Calculated properties

WV₄Hf in No. 216, constrained to the TiV₄W lattice by HSE06 (remark: without LO-TO splitting) => maximum zone-center phonon frequency (no LO-TO splitting) 359 cm-1
Al₂ZrZn₃Ir₆ in No. 71, -1.5% (100) biaxial strain by PBEsol (remark: without LO-TO splitting) => maximum zone-center phonon frequency (no LO-TO splitting) 361 cm-1
TiSi2C3 in P3m1, +0.5% biaxial strain in the (10-10) plane by PBEsol (remark: without LO-TO splitting) => maximum zone-center phonon frequency (no LO-TO splitting) 807 cm-1
Bi2Te3-type In2Te3 in R-3m, +2.4% uniaxial strain along [0001], other dimensions held by rVV10 (remark: without LO-TO splitting) => maximum zone-center phonon frequency (no LO-TO splitting) 133 cm-1